Computed values

At the rev-vdW-DF2 level, the surface reaction HCO_ads → CO_ads + H_ads on NiSi(111), Ni/Si termination (remark: a much lower path may exist) shows a C-H bond length in the transition state (breaking bond) of 1.49 angstrom, a ν‡ (magnitude of the imaginary frequency, fixed slab) of 716 cm^-1, a net QTAIM charge on the adsorbate in the transition state of -0.91 e and a ΔZPE‡ (forward) of -0.18 eV.
According to rev-vdW-DF2, the reaction Mo((CH3)3CN)2* → Mo(CH3C(CH2)(CH3)N)((CH3)3CN)* + H* on Mo(110) has a C-H bond length in the transition state (breaking bond) of 1.46 angstrom, a ν‡ (magnitude of the imaginary frequency, fixed slab) of 780 cm^-1, a net QTAIM charge on the adsorbate in the transition state of -1.92 e and a ΔZPE‡ (forward) of -0.16 eV.
According to rev-vdW-DF2, the decomposition of surface-bound CH2CHCHO to surface-bound CH2CHCO and hydrogen adatom on Rh(111) has a C-H bond length in the transition state (breaking bond) of 1.47 angstrom, a ν‡ (magnitude of the imaginary frequency, fixed slab) of 622 cm^-1, a net QTAIM charge on the adsorbate in the transition state of -0.43 e and a ΔZPE‡ (forward) of -0.16 eV.
According to rev-vdW-DF2, *CH3C(O)CHCC → *CH2C(O)CHCC + *H on CoSi2(111) (Si-terminated) has a C-H bond length in the transition state (breaking bond) of 1.56 angstrom, a ν‡ (magnitude of the imaginary frequency, fixed slab) of 1156 cm^-1, a net QTAIM charge on the adsorbate in the transition state of -3.03 e and a ΔZPE‡ (forward) of -0.19 eV.
At the rev-vdW-DF2 level, *CH3CH2CH2 → *CH3CH2CH + *H on TaSi2(10-12) (Si-terminated) shows a C-H bond length in the transition state (breaking bond) of 1.77 angstrom, a ν‡ (magnitude of the imaginary frequency, fixed slab) of 914 cm^-1, a net QTAIM charge on the adsorbate in the transition state of -1.06 e and a ΔZPE‡ (forward) of -0.14 eV.
According to rev-vdW-DF2, the reaction CCCHCHCHCC* → CCCHCCHCC* + H* on Ru(10-15) has a C-H bond length in the transition state (breaking bond) of 1.51 angstrom, a ν‡ (magnitude of the imaginary frequency, fixed slab) of 840 cm^-1, a net QTAIM charge on the adsorbate in the transition state of -1.62 e and a ΔZPE‡ (forward) of -0.22 eV.
At the rev-vdW-DF2 level, the decomposition of surface-bound CHC(O)CH2O to surface-bound CHC(O)CHO and hydrogen adatom on Cu(111) shows a C-H bond length in the transition state (breaking bond) of 1.69 angstrom, a ν‡ (magnitude of the imaginary frequency, fixed slab) of 764 cm^-1, a net QTAIM charge on the adsorbate in the transition state of -1.33 e and a ΔZPE‡ (forward) of -0.20 eV.
At the rev-vdW-DF2 level, the decomposition of surface-bound CH3CH2CH2CH3 to surface-bound CH3CH2CH2CH2 and hydrogen adatom on Ir(111) shows a C-H bond length in the transition state (breaking bond) of 1.53 angstrom, a ν‡ (magnitude of the imaginary frequency, fixed slab) of 867 cm^-1, a net QTAIM charge on the adsorbate in the transition state of 0.10 e and a ΔZPE‡ (forward) of -0.12 eV.
At the rev-vdW-DF2 level, CH3CH2CH2* ⟶ CH3CH2CH* + H* at the Al-terminated (110) facet of γ-phase TiAl shows a C-H bond length in the transition state (breaking bond) of 1.50 angstrom, a ν‡ (magnitude of the imaginary frequency, fixed slab) of 994 cm^-1, a net QTAIM charge on the adsorbate in the transition state of -1.50 e and a ΔZPE‡ (forward) of -0.20 eV.
At the rev-vdW-DF2 level, the decomposition of surface-bound CH4 to surface-bound CH3 and hydrogen adatom on Ni(111) shows a C-H bond length in the transition state (breaking bond) of 1.56 angstrom, a ν‡ (magnitude of the imaginary frequency, fixed slab) of 916 cm^-1, a net QTAIM charge on the adsorbate in the transition state of -0.12 e and a ΔZPE‡ (forward) of -0.14 eV.
According to rev-vdW-DF2, the reaction CCHCHCO* → CCCHCO* + H* on W(110) has a C-H bond length in the transition state (breaking bond) of 1.47 angstrom, a ν‡ (magnitude of the imaginary frequency, fixed slab) of 944 cm^-1, a net QTAIM charge on the adsorbate in the transition state of -2.15 e and a ΔZPE‡ (forward) of -0.17 eV.
According to rev-vdW-DF2, *CH3CHCH2 → *CH3CHCH + *H on NiSi2(111) (Si-terminated) has a C-H bond length in the transition state (breaking bond) of 1.70 angstrom, a ν‡ (magnitude of the imaginary frequency, fixed slab) of 623 cm^-1, a net QTAIM charge on the adsorbate in the transition state of -1.56 e and a ΔZPE‡ (forward) of -0.18 eV.
According to rev-vdW-DF2, scission of CH3CH(CH3)NC(CH3)NC(CH3)CH3* into CH3CH(CH3)NC(CH3)NC(CH2)CH3* and H* on the (100) face of the δ phase of Ni2Si terminated by Ni (axes b < a < c) has a C-H bond length in the transition state (breaking bond) of 1.58 angstrom, a ν‡ (magnitude of the imaginary frequency, fixed slab) of 818 cm^-1, a net QTAIM charge on the adsorbate in the transition state of -0.79 e and a ΔZPE‡ (forward) of -0.13 eV.
At the rev-vdW-DF2 level, *C2H5 + *O → *C2H4 + *OH on Co(0001) shows a C-H bond length in the transition state (breaking bond) of 1.57 angstrom, a forming H-O bond distance at the TS of 1.30 angstrom, a ν‡ (magnitude of the imaginary frequency, fixed slab) of 1470 cm^-1, a net QTAIM charge on the adsorbate in the transition state of -1.06 e and a ΔZPE‡ (forward) of -0.16 eV.
According to rev-vdW-DF2, the surface reaction CH2CH* → CH2C* + H* on the Si-terminated PtSi(011) surface (axes b < a < c) has a C-H bond length in the transition state (breaking bond) of 1.91 angstrom, a ν‡ (magnitude of the imaginary frequency, fixed slab) of 980 cm^-1, a net QTAIM charge on the adsorbate in the transition state of -1.15 e and a ΔZPE‡ (forward) of -0.21 eV.
At the rev-vdW-DF2 level, the reaction CH2CH* → CH2C* + H* on Si-terminated Mo3Si(110) shows a C-H bond length in the transition state (breaking bond) of 1.73 angstrom, a ν‡ (magnitude of the imaginary frequency, fixed slab) of 692 cm^-1, a net QTAIM charge on the adsorbate in the transition state of -1.29 e and a ΔZPE‡ (forward) of -0.16 eV.
At the rev-vdW-DF2 level, *CH2CH + *O → *CH2C + *OH on Pt(111) shows a C-H bond length in the transition state (breaking bond) of 1.37 angstrom, a forming H-O bond distance at the TS of 1.32 angstrom, a ν‡ (magnitude of the imaginary frequency, fixed slab) of 1627 cm^-1, a net QTAIM charge on the adsorbate in the transition state of -0.61 e and a ΔZPE‡ (forward) of -0.15 eV.
According to rev-vdW-DF2, the dissociation of adsorbed C2H2 into adsorbed CHC and adsorbed H on the Si-terminated (021) surface of C49-TiSi2 (indexed with a < c < b) has a C-H bond length in the transition state (breaking bond) of 1.56 angstrom, a ν‡ (magnitude of the imaginary frequency, fixed slab) of 962 cm^-1, a net QTAIM charge on the adsorbate in the transition state of -2.14 e and a ΔZPE‡ (forward) of -0.17 eV.